First-principles data

[DD-PBE0 on r2SCAN geometries] an extra Al atom in organosilicate glass (SiCOH) with one methyl group to three Si, charge +2, Fermi level at mid-gap, mean over cells' lowest sites (remark: not checked against measurements; the glass is a bond-switching model): insertion energy relative to an isolated Al atom = -1.21 eV
[ωB97M-V//r2SCAN+rVV10] NH3 adsorbed on α-cristobalite SiO2(101) with a mixed termination of 2.4 trimethylsiloxy and 2.4 OH nm⁻², coverage 0.61 per nm², intact (remark: not checked against measurements; one of several forms of this termination): adsorption energy E_ads (negative = exothermic) = -0.71 eV
[r2SCAN on r2SCAN+rVV10 geometries] amorphous InGaZnO4 surface at a coverage of 6.9 OH per nm², surface Ga atom (bonded to 4 O; 4.6 Å below the adsorbate-free surface's top heavy atom) beside the adsorbed product of the step O-H* + O-Mg(C5H5)* → (O)2Mg* + CpH (earlier: MgCp2 binds at O-H and loses Cp as CpH), coverage 0.86 per nm² (remark: one small patch, and a learned potential made the glass; the surface is metastable, as it has a lower form; the product may have lower forms): Bader charge on Ga in the ground state = 1.88 e, Bader charge of Ga with the core hole (hole charge included) = 2.23 e
[r2SCAN] glassy Ga2O3, Ga atom (neighbours O at 1.85, 1.89 and 1.98 Å; nearest metal Ga at 3.14 Å; 2.42 Å from the defect) with the most spin in its sphere at an O vacancy holding one H (charge 0; as H on metal; the missing O was bonded to 3 Ga; nearest metals Ga at 2.2 Å, Ga at 2.4 Å, Ga at 2.6 Å, Ga at 3.1 Å and Ga at 3.3 Å) (remark: a learned potential made the glass; this form is never the stable one in HSE06): s contribution to the local spin moment in the PAW sphere = 0.230 electrons, p-projected spin density integrated over the atomic PAW sphere = 0.144 electrons, d spin density integrated over the atom's PAW sphere = -0.004 electrons